compound  symmetry  system  theory  result
zincite (ZnO)  -  Li<sub>i</sub>–N<sub>O</sub> pair  HSE06 hybrid DFT  transition level above valence band (+1/0) 0.80 eV; transition level below conduction band (+1/0) 1.73 eV
NbO<sub>5</sub>As  P4/n  Ti<sub>Nb</sub>  HSE06 hybrid DFT  transition level above valence band (+2/+1) 1.32 eV; transition level below conduction band (+2/+1) 3.51 eV; transition level above valence band (+1/0) 1.33 eV; transition level below conduction band (+1/0) 3.51 eV; transition level above valence band (0/-1) 1.51 eV; transition level below conduction band (0/-1) 3.32 eV